{"formula": "Rh₄NiCu₅", "sg": "P3m1, no. 156", "case": "lattice fixed to that of Co₄NiCu₅", "xc": "PBEsol", "density of states within about 0.2 eV of the Fermi level [states/eV per atom]": 0.890, "spin polarisation near the Fermi level [%]": -9.85, "largest spin moment on one atom [μB]": 0.543}
{"formula": "BeFe₂Si", "sg": "P4/mmm, no. 123", "xc": "PBEsol", "density of states within about 0.2 eV of the Fermi level [states/eV per atom]": 0.873, "mean Fermi velocity [10⁵ m/s]": 3.289, "spin polarisation near the Fermi level [%]": -51.13, "largest spin moment on one atom [μB]": 0.607, "Poisson's ratio (Hill average)": 0.260, "longitudinal speed of sound in a polycrystal [km/s]": 7.944}
{"formula": "Ru₂V₂CN₃", "sg": "Cmmm, no. 65", "case": "lattice fixed to that of Ti₂V₂CN₃", "xc": "r2SCAN", "density of states within about 0.2 eV of the Fermi level [states/eV per atom]": 0.730}
{"formula": "Nb₄Ga₃", "sg": "P6/mmm, no. 191", "case": "-0.5% strain applied along the [11̄00] axis", "xc": "PBEsol", "density of states within about 0.2 eV of the Fermi level [states/eV per atom]": 0.842, "energy relative to the unstrained cell [meV/atom]": 0.340, "uniaxial stress, positive in tension [GPa]": -1.031}
{"formula": "Ti₂MnFeCu₂Al₂", "sg": "P4̄m2, no. 115", "xc": "PBEsol", "density of states within about 0.2 eV of the Fermi level [states/eV per atom]": 0.743, "spin polarisation near the Fermi level [%]": -2.16, "largest spin moment on one atom [μB]": 0.312}
{"formula": "La₂Pd₄P₃", "sg": "I4̄m2, no. 119", "xc": "vdW-DF3-opt2", "density of states within about 0.2 eV of the Fermi level [states/eV per atom]": 0.219}
{"formula": "RbAg3I6", "sg": "Cmmm", "xc": "r2SCAN", "density of states within about 0.2 eV of the Fermi level [states/eV per atom]": 0.379}
{"formula": "Ti₂PtAl₃", "sg": "Cmmm, no. 65", "case": "shear strain of +4.5% between the [100] and [010] directions", "xc": "TM", "density of states within about 0.2 eV of the Fermi level [states/eV per atom]": 0.674}
{"formula": "DyCuPb", "sg": "P6₃mc, no. 186", "xc": "HSE12", "remark": "doubtful: the cell isn't fully relaxed", "density of states within about 0.2 eV of the Fermi level [states/eV per atom]": 1.389, "spin polarisation near the Fermi level [%]": -84.70, "largest spin moment on one atom [μB]": 4.577}
{"formula": "CrSn₂", "sg": "P6₂22, no. 180", "case": "+1.5% biaxial strain parallel to (0001)", "xc": "HSE06", "density of states within about 0.2 eV of the Fermi level [states/eV per atom]": 0.448, "spin polarisation near the Fermi level [%]": -9.75, "largest spin moment on one atom [μB]": 3.764}
{"formula": "Ti3NiGe2Si2", "sg": "Pmm2", "xc": "rev-vdW-DF2", "density of states within about 0.2 eV of the Fermi level [states/eV per atom]": 0.549}
{"formula": "W2RuCo5", "sg": "Amm2", "xc": "WC", "density of states within about 0.2 eV of the Fermi level [states/eV per atom]": 0.889}